First-principles data

Within PBEsol, tetragonal ZrGaAl2 (I4/mmm, tetragonal) is found to have a density of states within about 0.4 eV of the Fermi level of 0.332 states/eV per atom.
Within LDA, a (100) slab of orthorhombic Sr3AsBi (Pmmn, orthorhombic) (slab thickness = 9.6 Å) is found to have an electron affinity of 3.75 eV.
Within r2SCAN, a (010) slab of monoclinic YHOS (P2_1/m, monoclinic) (slab thickness = 9.7 Å) is found to have an electron affinity of 1.89 eV.
A (010) slab of monoclinic Ge6SiC (Cm, monoclinic) (slab thickness = 7.5 Å) was studied in PBEsol, where its ionization energy equals 4.64 eV.